Calculated properties

Formula & Space group & System & Theory & Remark & Axial part b of the tungsten-183 hyperfine interaction (A∥ = a_iso + 2b) [MHz] \\
\hline
ferroelectric orthorhombic hafnium dioxide & - & tungsten at the hafnium position (WHf), charge -3, spin 1/2, about C1 symmetry, nucleus: W with 5 O at 2.03 to 2.32 Å and 1 Hf at 2.92 Å, part of the defect and with the most spin & PBEsol on HSE06 geometries & transition-metal guests' couplings missed their lab check; the electron may be partly the host's own; the orbital term is left out, and may be large; the isotropic part lacks core polarization & -24.3 \\
ordered Hf0.5Zr0.5O2 & Pc, no. 7 & tungsten at the hafnium position (WHf), polar orthorhombic phase, Hf and Zr in alternate (001) planes, charge +1, spin 1/2, about C1 symmetry, nucleus: W with 7 O at 1.93 to 2.21 Å, part of the defect and with the most spin & PBEsol on HSE06 geometries & transition-metal guests' couplings missed their lab check; the orbital term is left out, and may be large; the isotropic part lacks core polarization & -31.4 \\